We ran r²SCAN on Mg_Ga at the Au(001)/GaAs(001) interface (0.78×10¹⁴ per cm²) (remark: an idealized interface; this method failed its lab check on Si and Ge) and found that its energy of segregation to the interface from within GaAs is -0.77 eV and its dopant-induced shift of the electron Schottky barrier is 0.04 eV.

We ran r²SCAN+rVV10 on Na(110) in contact with TiO2-terminated SrTiO₃(001) and found that its interfacial distance is 1.65 Å.

When a Ba₀.₅Ca₀.₅SnO₃/SrHfO₃ heterostructure grown on PrScO₃(001) is calculated with a dielectric-dependent hybrid+SOC (remark: this method failed a lab check: barrier for electrons), the band offset CBM(SrHfO₃) − CBM(Ba₀.₅Ca₀.₅SnO₃) is 2.595 eV.

When amorphous Nb0.9Hf0.1O2.45 on Ge is calculated with r²SCAN with hybrid band edges (remark: a learned potential made the glass; this method failed its lab check), the conduction band discontinuity (Nb₀.₉Hf₀.₁O₂.₄₅ minus Ge) is 1.353 eV and the valence band discontinuity (barrier for holes from Ge into Nb₀.₉Hf₀.₁O₂.₄₅) is 3.382 eV.